Compound & Symmetry & Case & Theory & Molecular adsorption energy of H2 with the functional used [eV] \\
\hline
monoclinic CsSrAsTe3 (100) surface & P21/c & - & r2SCAN+rVV10 & -0.08 \\
ZrAsS & Immm & (011) surface & r2SCAN+rVV10 & -0.14 \\